Simulation summary

Formula & Symmetry & System & Functional & Remark & Isotropic ⁶⁹Ga hyperfine coupling a [MHz] & Axial ⁶⁹Ga hyperfine coupling b (A∥ = a + 2b) [MHz] \\
\hline
monoclinic Ga$_{2}$O$_{3}$ & - & complex formed by a Ge dopant on a Ga site and a vacant Ga site, charge -1, spin 1/2, on the Ga site with 4 O at a mean 1.84 Å and the Ga site with 4 O at a mean 1.84 Å, about Cs symmetry, nucleus: Ga with 4 O at 1.83 to 1.87 Å, 4.14 Å from the atom with the most spin, mean of 2 alike & DD-PBE0 on HSE06 geometries & this charge is never the stable one; the isotropic part lacks core polarization & -5.04 & 0.70 \\
wurtzite GaN & P63mc & Mg on Ga's site next to a vacancy of Ga, charge -1, spin 3/2, about C1 symmetry, nucleus: Ga with 4 N at 1.93 to 1.95 Å, 5.15 Å from the atom with the most spin & r²SCAN on HSE06 geometries & the isotropic part lacks core polarization; in a test radical the isotropic part was over 25% off the all-electron value & -33.9 & 1.00 \\